{"compound": "diamond cubic Si", "space_group": "Fd-3m", "system": "B on Si's site next to Ge on Si's site, charge -1, C3v symmetry, local vibrational mode: the highest of 2, 2-fold degenerate", "method": "r2SCAN", "harm. freq. [cm-1]": 626, "harmonic wavenumber for a supercell of 64 lattice sites with single-k-point sampling [cm-1]": 627, "harmonic wavenumber ν̃ after ¹¹B → ¹⁰B isotope substitution of the defect boron atom [cm-1]": 651}
{"compound": "OH-terminated amorphous SiO₂ (4.1 OH nm⁻²)", "system": "band of the bend of OH bonded to Si (mixed with the Si-O stretch of OH bonded to Si; the higher in wavenumber of 2 such; 2 modes per cell) at the reacting site before the step O-H* + O-MoCl4* → (O)2MoCl3* + HCl (earlier: MoCl5 binds at O-H and loses Cl as HCl), 1.5 nm² cell", "method": "rev-vdW-DF2", "remark": "such values missed their lab check in r2SCAN+rVV10; one small patch, and a learned potential made the glass", "intensity-weighted mean harmonic frequency [cm-1]": 874}
{"compound": "(0001) face of beta-Si₃N₄ carrying 6.0 NH₂ sites and 6.0 NH sites per nm²", "system": "band of the rock of NH2 bonded to Si (4 modes per cell) at the reacting site before the step N-H* + Hf(MeCp)2Me(OMe) → N-Hf(MeCp)2(OMe)* + CH4, 1.5 nm² cell", "method": "r2SCAN+rVV10", "remark": "such values missed their lab check in r2SCAN+rVV10", "intensity-weighted mean harmonic frequency [cm-1]": 870, "harmonic frequency with H replaced by D [cm-1]": 681}
{"compound": "corundum (Al₂O₃)", "system": "(Hᵢ–F_O) defect complex, charge -2, C1 symmetry, local vibrational mode: the 3rd highest of 3, a bend or wag of H across its bonds to Al and Al", "method": "HSE06 at r2SCAN's lattice", "harmonic wavenumber for a supercell of 80 lattice sites with single-k-point sampling [cm-1]": 990}
{"compound": "m-HfO₂", "system": "(Sr_Hf–Si_Hf) defect complex, charge -2, C1 symmetry, local vibrational mode: the highest of 3, mainly a stretch of O-Si", "method": "r2SCAN", "remark": "its lab check passed, but had no case like this", "harm. freq. [cm-1]": 986, "harmonic LVM frequency ω with ³⁰Si instead of ²⁸Si as the defect Si atom [cm-1]": 981, "harmonic wavenumber after ¹⁶O → ¹⁸O isotopic substitution of one oxygen atom 1.62 Å from the defect's silicon [cm-1]": 945}